First-principles data

At the rSCAN level, trigonal ordered Ti1.5Zr0.5CAs (No. 156) (remark: doubtful: it includes the strain energy of another functional's geometry) shows a formation energy from the elements of -1.1 eV per atom.
According to r²SCAN, monoclinic Y2MgF8 (No. 12) has a lowest optical phonon frequency at Γ (imaginary shown as negative) of 113.3 cm⁻¹, a relative permittivity ε_r (electronic contribution, averaged over directions) of 2.256 and a n_avg (long-wavelength limit, mean over directions) of 1.502.